Computed values

formula; symmetry; case; theory; result
TaPO5; P4/nmm, no. 129; -; HSE06+BSE; "binding energy of the lowest Q = 0 exciton 1.280 eV; EX (lowest bright state) 5.227 eV; BSE refractive index at 589 nm 2.020"
GaCdZn2Sr; I4mm, no. 107; -; GGA-PBEsol; "DOS within ~0.2 eV of EF 0.443 states/eV per atom; G_VRH 23.44 GPa; modulus of elasticity (Hill average) 61.57 GPa; elastic modulus C11 103.0 GPa; elastic modulus C12 16.59 GPa; elastic modulus C13 42.69 GPa"
HgMgTe2; Pmn2_1, no. 31; at p = 1 GPa; HSE06 hybrid DFT; volume 33.7 Å³/atom
Al2La2Ca; Cmmm, no. 65; -; GGA-PBEsol; "unit-cell parameter a 4.303 angstrom; b-axis length 16.16 angstrom; lattice parameter c 4.430 angstrom; theoretical density 4.008 g cm⁻³; nearest-neighbor distance averaged over all atoms 2.999 angstrom"